Within DFT (PBEsol), La2AgSi [Fm-3m] is found to have a min. optical phonon freq. at Γ (imag. as negative) of 73.19 cm-1.

Within r2SCAN meta-GGA, La2PdIrIn4 [Amm2] is found to have a min. optical phonon freq. at Γ (imag. as negative) of 64.01 cm-1.

Within MACE-MPA-0 (machine-learned potential), MnRh2Al3 [P4/mmm] (+1% biaxial strain in the (110) plane) is found to have a min. optical phonon freq. at Γ (imag. as negative) of 93.16 cm-1.

Within EAM (force field), MoPt2 [Immm] is found to have a min. optical phonon freq. at Γ (imag. as negative) of 74.69 cm-1.